* β-silicon nitride, complex of interstitial oxygen and phosphorus substituting for silicon, μ$_{tot}$(q = +1) = 0 μB, μ$_{tot}$(q = 0) = 1 μB, q = 0 in a metastable atomic configuration: DD-r²SCAN (remark: the pair isn't bound at some charges; such values missed their lab check) relaxation energy in charge state +1, from the equilibrium geometry of charge state 0 1.95 eV, dimensionless Huang–Rhys coupling constant S for the defect relaxing in charge state +1 from its charge 0 geometry 30, effective harmonic phonon energy of the q = +1 potential energy curve in the +1/0 configuration coordinate diagram 61 meV, relaxation energy in charge state 0, from the equilibrium geometry of charge state +1 1.54 eV, dimensionless Huang–Rhys coupling constant S for the defect relaxing in charge state 0 from its charge +1 geometry 23, effective harmonic phonon energy of the q = 0 potential energy curve in the +1/0 configuration coordinate diagram 61 meV
* HfO$_{2}$ (hafnia) (Pca2$_{1}$), carbon substituting for oxygen, O site, CN = 4 (Hf), d$_{avg}$ = 2.18 Å, M = 0 μB (q = +6), 1 μB (q = +5), metastable at q = +5: DD-r²SCAN (remark: it has rearranged away from the named sites; one charge is never the lowest (negative U); an unsure charge correction; a lower structure may be missing; such values missed their lab check) relaxation energy in charge state +6, from the equilibrium geometry of charge state +5 1.29 eV, dimensionless Huang–Rhys coupling constant S for the defect relaxing in charge state +6 from its charge +5 geometry 36, effective harmonic phonon energy of the q = +6 potential energy curve in the +6/+5 configuration coordinate diagram 30 meV, relaxation energy in charge state +5, from the equilibrium geometry of charge state +6 1.14 eV, dimensionless Huang–Rhys coupling constant S for the defect relaxing in charge state +5 from its charge +6 geometry 33, effective harmonic phonon energy of the q = +5 potential energy curve in the +6/+5 configuration coordinate diagram 29 meV
* cubic zinc sulphide, vacancy on the zinc sublattice, total magnetic moment 1 μB for q = -1 and 0 μB for q = -2: HISS (remark: one charge is never the lowest (negative U); such values missed their lab check) relaxation energy in charge state -1, from the equilibrium geometry of charge state -2 0.45 eV, dimensionless Huang–Rhys coupling constant S for the defect relaxing in charge state -1 from its charge -2 geometry 23, effective harmonic phonon energy of the q = -1 potential energy curve in the -1/-2 configuration coordinate diagram 17 meV, relaxation energy in charge state -2, from the equilibrium geometry of charge state -1 0.57 eV, dimensionless Huang–Rhys coupling constant S for the defect relaxing in charge state -2 from its charge -1 geometry 28, effective harmonic phonon energy of the q = -2 potential energy curve in the -1/-2 configuration coordinate diagram 18 meV
* BN (F-43m), Si on B's site, net spin 1 μB at charge 0 and 0 μB at charge -1: HSE06 (remark: one charge is never the lowest (negative U); from an extrapolated curve; such values missed their lab check) relaxation energy in charge state -1, from the equilibrium geometry of charge state 0 3.56 eV, dimensionless Huang–Rhys coupling constant S for the defect relaxing in charge state -1 from its charge 0 geometry 37